Compound; Space group; Functional; Theoretical lowest direct bandgap [eV]
CsLiZnO2; P3m1; B1WC; 3.252